When the reaction Ge (second layer) + Si (top layer) → Ge (top layer) + Si (second layer) (direct exchange between the top two layers; the two bonded atoms swap places directly, with no adatom or vacancy to help) on clean Si(001)-(2×1) surface, εxx = εyy = +3.0% (2.51 nm² surface cell) is calculated with rev-vdW-DF2//r2SCAN+rVV10 (remark: not checked against measurements; a bare dimer is flat rather than buckled in some state; on this stretched face a flat dimer may be lower; other bonds change too), the ΔE_rxn is -0.32 eV. When iodine abstraction from adsorbed Al(Me-amd)I by the aluminum/iridium-terminated (110) face of IrAl to leave Al(Me-amd) and I on the surface (Me-amd: N,N'-dimethylacetamidinate) is calculated with harmonic transition-state theory on optB88-vdW//rev-vdW-DF2 (remark: the same calculation in rev-vdW-DF2 missed its lab check on barriers), the log10 of the forward rate coefficient in s⁻¹ at 200 °C is 11.2, the log10 of the forward rate coefficient in s⁻¹ at 300 °C is 11.4, the log10 of the forward rate coefficient in s⁻¹ at 400 °C is 11.5 and the log10 of the site-normalized backward rate constant in s⁻¹ at unit coverages, 300 °C is 9.2. We ran HSE06 on r2SCAN+rVV10 geometries on Mg/Mo co-substituted wurtzite AlN with cation-site fractions of 12.5% Mg and 4.17% Mo (σ = 0, Al40Mg6Mo2N48 SQS (one configuration), lowest path found for P reversal of 48 f.u., no constraint on the path) (remark: not checked against measurements) and found that its ferroelectric switching energy barrier is 70.3 meV per formula unit. We ran r2SCAN ΔSCF on r2SCAN+rVV10 geometries on a C atom (in C6H18N3Sn; bonded to 3 H and N; C-N 1.44 Å; one of 5 alike) of reacted Sn(NMe2)4 (split into C6H18N3Sn (on Al and Ru) and C2H6N (on Al and Ru)) on bare RuAl(110) surface (adsorption density 1.00 nm⁻²) (remark: not checked against measurements; other products may be lower) and found that its C 1s binding energy shift with respect to C bound to 3 H and one N in gas-phase TDMASn after adding the work function of the adsorbate-free surface is -1.14 eV, its initial-state C 1s binding-energy shift vs. C bound to 3 H and N in Sn(NMe2)4(g), with the adsorbate-free surface's work function added is 0.96 eV and its final-state (screening) part of the C 1s shift (relative to C bonded to 3 H and N in gaseous Sn(NMe2)4, after adding the adsorbate-free surface's work function) is -2.10 eV. We ran transition-state theory on r2SCAN+rVV10 on the reaction Hf(NO3)4 → HfN3O10* + O* + NO* (in which further bonds part too) on clean W(110) (surface cell area 1.13 nm², p = 10 Pa) (remark: this method missed its lab check on sticking probabilities; a lower, reacted state exists; an upper limit; no saddle was found; other bonds change too) and found that its log10(net TOF / s⁻¹) at 150 °C, without competing reactions is 4.1, its log10(net TOF / s⁻¹) at 250 °C, without competing reactions is 4.0, its log10(net TOF / s⁻¹) at 350 °C, without competing reactions is 4.0 and its log10(net TOF / s⁻¹) at 450 °C, without competing reactions is 4.0. We ran HSE06 on interstitial W in 4H-SiC [P63mc] (4H polytype, charge +3, spin 1/2, about Cs symmetry, nucleus: Si with 4 C at 1.83 to 1.99 Å and 1 W at 2.50 Å, 2.5 Å from the atom with the most spin, mean of 2 alike) and found that its Voronoi spin population of the atom is 0.024 electrons, its s-orbital spin population in the atom's PAW sphere is -0.001 electrons, its p-projected spin magnetization within the atom's PAW sphere is -0.003 electrons and its atomic d spin population ρd (PAW sphere) is 0.013 electrons. We ran r2SCAN+rVV10 on KNbO3 with the perovskite structure (pseudomorphic (001) layer, equibiaxial strain 0%, crystal symmetry R3m) (remark: not checked against measurements) and found that its calculated bandgap is 2.61 eV. We ran rev-vdW-DF2 on HN(CH3)2 adsorbed on Si-terminated IrSi(011) (axes b < a < c) and found that its smallest bond length between N of the adsorbate and Si of the surface is 1.97 Å and its d_C–N of the adsorbed species is 1.49 Å. We ran r2SCAN-D4/SMD//B3LYP-D4 on the aqueous cleavage of the Si-Si bond of Si(OSiH3)(SiH3)(OH)-SiH3 (a cluster model of silicon with oxygen) by OH⁻ (3 further explicit waters, etchant at 1 mol/L, associative path) (remark: this method missed its lab check) and found that its complexation free energy at 25 °C (reactant complex minus separated reactants) is -23.3 kJ/mol, its Gibbs free energy of the first transition state (Si-O bond formation and H transfer) relative to the separated reactants at 25 °C is 22.8 kJ/mol, its Gibbs free energy of the first intermediate (adduct) relative to the separated reactants at 25 °C is 4.4 kJ/mol, its free energy of the second transition state (Si–Si bond breaking) with respect to the isolated reactants at 25 °C is 6.9 kJ/mol, its Gibbs free energy of the second intermediate (bond cleaved, new group on the central atom) relative to the separated reactants at 25 °C is -22.9 kJ/mol and its ΔG(TS3, H transfer) vs. separated reactants at 25 °C is -27.0 kJ/mol. When O_N-Va_Al in AlN (aluminum nitride) (charge -1, spin 1/2, about C1 symmetry, nucleus: N with 3 Al at 1.86 to 1.88 Å, with the most spin) is calculated with PBEsol on HSE06 geometries, the ¹⁴N isotropic hyperfine coupling constant is 19.0 MHz, the nitrogen-14 anisotropic hyperfine parameter (A∥ − a)/2 is 27.2 MHz, the ¹⁴N quadrupole coupling constant e²qQ/h is 3.77 MHz and the Voronoi spin population of the atom is 0.602 electrons. When HfCl(OH)2⁺ formation from gas-phase HfCl2(OH)2 (e⁻ + HfCl2(OH)2 → HfCl(OH)2⁺ + Cl + 2e⁻) is calculated with CCSD(T)//ωB97X-D3(BJ) (remark: not checked against measurements), the thermochemical threshold at 0 K is 12.21 eV. When In-site Sn complexed with added H near the boundary between amorphous Al2O3 and the (001) face of bixbyite In2O3 (0.9 Å inside the bixbyite In2O3 layer, measured from interface 1) is calculated with HSE06 (remark: one site in one model; the passivant doesn't stay bonded at the defect; its depth differs with its charge; not checked against measurements), the E_bind of H (isolated-atom reference, positive = stable against loss of the atom), same charge +1 with and without the atom is -0.41 eV. We ran PBEsol on ZnO (wurtzite), Mg content 16.7% of cation sites ((0001) film, biaxial strain ε = -3%, one Zn40Mg8O48 quasirandom cell, no domain walls) (remark: the same calculation in r2SCAN+rVV10 missed its lab check) and found that its effective thin-film piezoelectric coefficient d33,f (substrate-clamped, along the surface normal) is 3.56 pm/V. When the aqueous [TeO(HO2)(OH)4]⁻ ion (octahedral, singlet, ligand bound by 1 O, protonated at O; ligand, in any protonation state: peroxide) is calculated with ωB97M-V/SMD//B3LYP-D4 with no outer waters, the HOMO energy level (E_HOMO) is -10.205 eV, the LUMO energy level (E_LUMO, potentially a diffuse state) is -0.131 eV, the implicit-solvent free energy of solvation is -333.8 kJ/mol and the electric dipole moment with respect to the center of mass is 11.29 D. When Pd8In2Se [P4/mmm, #123] (r²SCAN geometry) is calculated with LAK + Boltzmann transport with a constant relaxation time (remark: the same calculation in r2SCAN missed its lab check on Hall coefficients for a constant mean free path), the normal Hall coefficient at 295 K (low field along a, negative for n-type conduction) is 0.193 ×10⁻¹⁰ m³/C, the weak-field ordinary Hall constant at 295 K for a c-axis field (positive if hole-like) is 1.22 ×10⁻¹⁰ m³/C and the orientationally averaged weak-field ordinary Hall coefficient at 295 K is 0.535 ×10⁻¹⁰ m³/C. We ran HSE06 (relaxed in HSE06) on O_i in amorphous InGaZnO4 generated with a cooling rate of 270 K/ps (at a site where it rests at charge 0 as a peroxide ion, with O bonded to In at 2.17 Å, In at 2.23 Å, In at 2.24 Å, and O bonded to Ga at 1.90 Å, In at 2.25 Å, Fermi level at the conduction band minimum, against ½O2) (remark: a learned potential made the glass; not checked against measurements, and a related check on crystals missed; one site in one model) and found that its E_form, charge state 0 is 0.95 eV and its E_form, charge state -2 is -1.24 eV. We ran r2SCAN+rVV10 on the reaction O-H* + SiMe3(NHSiMe3) → O-SiMe3* + SiMe3(NH2) (SiMe3(NHSiMe3) = hexamethyldisilazane) on amorphous HfO2 with 6.7 OH per nm² (1.19 nm² cell) (remark: one patch of a glass that a learned potential made) and found that its dTS(H–N) of the bond formed in the reaction is 1.03 Å, its dTS(Si–O) of the bond formed in the reaction is 2.33 Å, its dTS(O–H) of the bond cleaved in the reaction is 1.95 Å, its dTS(Si–N) of the bond cleaved in the reaction is 1.92 Å, its lower bound on the magnitude of the imaginary vibrational frequency at the transition state is 111 cm⁻¹ and its ZPE correction to the transition-state energy, relative to the separated reactants is 0.13 eV. When the sixth transition state in the aqueous cleavage of the Ge-O bond of GeF3-OGe(OH)3 (a cluster model of GeO2) by H2O2 (keeping its O-O bond) (3 further explicit waters, etchant at 1 mol/L, associative path; at this point: Ge-O breaks) is calculated with B3LYP-D4/C-PCM, the Ge-O bond distance (bond to the leaving group) is 3.285 Å and the magnitude of the imaginary frequency ν‡ is 37 cm⁻¹. We ran HSE06 on the F_O defect in a-In-Zn-O (In/Zn = 1/2) (O site, pre-defect bonds 1.95/1.98 Å to Zn and 2.17/2.28 Å to In, EF = EC, vs. ½F2 and ½O2) (remark: a learned potential made the glass; not checked against measurements; one site in one model) and found that its E_form, charge state +1 is -1.68 eV and its E_form, charge state -1 is 0.81 eV. We ran harmonic transition-state theory on r2SCAN+rVV10//rev-vdW-DF2 on the reaction Ni(EtCp)* + O* → Ni* + cyclo[C(CH2CH3)(O)CHCHCHCH]* on Ni(111) (remark: the same calculation in rev-vdW-DF2 missed its lab check on barriers; close to its periodic image, so may depend on the cell's size; DFT didn't follow the whole path) and found that its common logarithm of the rate constant of the forward reaction in s⁻¹ per site, at 200 °C and unit coverages is -7.1, its common logarithm of the rate constant of the forward reaction in s⁻¹ per site, at 300 °C and unit coverages is -3.7, its common logarithm of the rate constant of the forward reaction in s⁻¹ per site, at 400 °C and unit coverages is -1.4 and its log10 of the site-normalized backward rate constant in s⁻¹ at unit coverages, 300 °C is 8.3. We ran HSE06-D3(BJ)//r2SCAN+rVV10 on the ligand transfer F* + HCl → Cl* + HF, which hands Cl to a top Hf atom (originally bonded to 6 F) on glassy HfF4 (1.39 nm² surface cell) (remark: r2SCAN+rVV10 missed its lab check on barriers; one site of one small amorphous model) and found that its reaction barrier with respect to the adsorbed reactant is 0.37 eV, its ETS − E_separated reactants is -0.12 eV, its barrier for the reverse step, starting from the adsorbed products is 0.25 eV and its overall barrier height with desorption, max(Ej − Ei) for state j after state i is 0.59 eV. We ran ωB97M-V/SMD//B3LYP-D4 on the transition state in the aqueous cleavage of the Sn-O bond of Sn(OH)3-OSn(OH)3 (a cluster model of SnO2) by OH⁻ (1 further explicit water, etchant at 1 mol/L, hydrolysis; at this point: Sn-O breaks) and found that its Wiberg bond index of the Sn–O bond to the leaving group is 0.04, its IAO atomic charge at the Sn centre is 1.99 e and its IAO atomic charge on the departing O atom is -0.92 e. When an O atom (bonded to 1 In and 3 Zn; 3.28 Å from the defect) at an O vacancy holding one H (charge -1; as H on metal; the missing O was bonded to 4 Zn; nearest metals Zn at 1.8 Å, Zn at 1.9 Å, Zn at 2.2 Å, Zn at 2.8 Å and Zn at 3.4 Å) in a-InZnO (In:Zn = 1:5) is calculated with r2SCAN (remark: not checked against measurements; a learned potential made the glass; it may ionize in a larger cell; metals trap two of the electrons, and in HSE06 such forms are almost never as stable as charge +1; without the cell's charged background, about 0.2 eV higher per unit of positive charge; with the core hole its sign may differ), the initial-state contribution to the O 1s binding energy shift from the average over O atoms in the defect-free film is -0.51 eV and the initial-state O 1s core-level binding energy shift relative to the same atom in the defect-free structure is 0.05 eV. When a C atom (in a molecule with no bond to the surface; bonded to 3 H and N; one of 6 alike) of intact adsorbed ZrCp(NMe2)3 on amorphous SiO2 with 4.1 OH per nm² (coverage 0.69 per nm²) is calculated with r2SCAN ΔSCF on r2SCAN+rVV10 geometries (remark: its lab check passed, but had no case like this; one small patch, and a learned potential made the glass; the surface is metastable, as it has a lower form; at best metastable, as a reacted form is lower), the C 1s XPS binding energy referred to the vacuum level of the surface before adsorption and calibrated to a single measured peak is 291.33 eV.